First-principles data

[HSE06] Ru6Pt in P-3m1: elastic constant C33 = 621.5 GPa, elastic constant C44 = 137.8 GPa, Poisson's ratio (Hill average) = 0.293
[LDA] Ti₄Ag₄Cu₄AlGa₃ in P4̄3m: theoretical band gap = 0.00 eV
[r²SCAN] (110) Zr₂Ta₂Rh surface in I4/mmm, film thickness 9.4 Å: surface energy = 2.06 J/m²
[r2SCAN+D3(BJ)] In2Ga2SSe3 in P3m1, neutral In vacancy (next to 1 In and 3 Se), 32-atom cell (remark: doubtful: the moment doesn't fit the electron count, so bands are partly filled on this k-mesh): net spin moment of the cell = 0.780 μB, largest spin moment on one atom = 0.171 μB
[r²SCAN] Ba₂SnGe in Amm2: lattice constant a = 4.511 Å, lattice constant b = 5.250 Å, lattice constant c = 12.34 Å, density = 5.297 g/cm³, mean distance to the nearest neighbour = 3.191 Å, shortest distance between two atoms = 2.822 Å
[HSE06+D3(BJ)] BiSb₃Se₄Te₂ in P1, P_Sb (site 2 of 3), 1 in every 9 substituted: theoretical widest gap near the Fermi level = 0.777 eV, theoretical gap between filled and empty levels = 0.777 eV
[HSE06] Co5Pd in P-3m1 (remark: doubtful: it includes the strain energy of another functional's geometry): formation energy = -0.10 eV per atom
[r²SCAN] (100) MgAgCu₂ surface in I4̄m2, film thickness 5.8 Å: surface energy = 1.25 J/m²
[r²SCAN] La₃Ag₂Zn in P4/mmm: volume = 27.3 Å³ per atom
[PBEsol+U] 1T-Li₂NiO₂: theoretical band gap = 3.64 eV
[SevenNet-l3i5 (machine-learned potential)] TaWMo2Co12 in P-6m2, Re substituting for Mo, 1 in 6: substitution energy = 0.45 eV
[HSE06] V₃WIr₄ in Imm2: volume = 13.8 Å³ per atom
[r2SCAN+D3(BJ)-ATM] FrRuF₆ in R3̄m, V_F⁰, cell size N_atoms = 24: net spin moment of the cell = 8 μB, largest spin moment on one atom = 1.832 μB
[HSE06] (101) Hf₂Ge surface in I4/mcm, film thickness 10.2 Å: work function = 3.49 eV
[HSE12s] Ca3Zn2Si4 in C2/m, (010) surface, 6.1 Å film (remark: doubtful: the cell's symmetry or starting geometry may have kept it from a lower structure): density of states within about 0.2 eV of the Fermi level = 0.301 states/eV per atom
[LDA] ScNiP in Pnma, (100) surface, 6.3 Å film: theoretical band gap = 0.00 eV
[r2SCAN+D3(BJ)] Hf3S2SeTe3 in Cm: lattice constant a = 14.92 Å, lattice constant b = 3.815 Å, lattice constant c = 9.150 Å, density = 7.094 g/cm³, mean distance to the nearest neighbour = 2.656 Å, β of the conventional cell = 107.4 °
[r²SCAN] chalcopyrite-type CuPN₂, In_P, 1 in every 8 substituted: lattice constant a = 4.489 Å, lattice constant c = 7.943 Å, mean distance from the doped site to its 4 nearest neighbours = 2.067 Å, change in volume per atom = 4.579 %
[r²SCAN] Zr₃NbC₄ in Cmmm, Hᵢ⁰, vs. pure elements, 32 atoms/cell: formation energy = 1.10 eV
[rev-vdW-DF2] Ta₂Nb₂As₅P₃ in Cm, Asᵢ⁰, vs. pure elements, 36 atoms/cell (remark: doubtful: it includes the strain energy of another functional's geometry): formation energy = 4.56 eV
[GGA-PBEsol] Cs₃KH₄S₂Se₂ in P1: hole mass (harmonic mean over directions) = 0.937 m_e, median energy of the optical transitions = 7.349 eV, energy of mixing from Cs2H2SSe and K2H2SSe in the P-1 structure = 10.22 meV/atom
[r²SCAN] In₃AlSb₄ in P3m1: volume = 33.7 Å³ per atom
[vdW-DF3-opt2] La₂SnI₂ in P3̄m1: theoretical band gap = 0.19 eV
[MS1] MgAu₆ in P4/mmm, V_Mg⁰, cell size N_atoms = 28: density of states within about 0.4 eV of the Fermi level = 0.261 states/eV per atom